Crystal; System; Theory; Remark; Result
H-adsorbed Si(100) (θ = 8.5 H/nm², clean starting surface: p(2×2), buckled dimers); reaction 1/2 H2(g) → H(surface), 1.18 nm² slab cell; RPBE//r²SCAN+rVV10; "r2SCAN+rVV10 missed its lab check on metals; a rebuilt layer, which a real surface needn't reach"; "mean reaction energy (from zero up to this coverage) -0.69 eV; mean reaction energy (from 6.8 per nm² up to this coverage) 0.04 eV"
initially unpassivated aluminum (110) surface with bromine adsorbed to an areal density of 1.1 atoms/nm²; reaction HBr(g) → Br(surface) + 1/2 H2(g), 0.90 nm² slab cell; r²SCAN+rVV10; this method missed its lab check; mean reaction energy (from zero up to this coverage) -1.68 eV
initially unpassivated copper (110) surface with chlorine adsorbed to an areal density of 11.2 atoms/nm²; reaction HCl(g) → Cl(surface) + 1/2 H2(g), 0.72 nm² slab cell; r²SCAN+rVV10; "this method missed its lab check; a rebuilt layer, which a real surface needn't reach"; mean reaction energy (from zero up to this coverage) -1.03 eV